DFT results

Task: estimate the rev-vdW-DF2 result for Ni in place of one Al atom in the top plane of the Al/Ir-terminated IrAl(110) surface.
Answer: Δz of Ni from the topmost clean-surface atoms (positive outward) -0.11 Å, Ni off-centering distance 0.11 Å, distance from the nickel atom to its nearest iridium neighbor 2.61 Å, distance from the nickel atom to its nearest aluminum neighbor 2.96 Å, AIM atomic charge q_Ni 0.15 e and maximum displacement of the host atoms 0.06 Å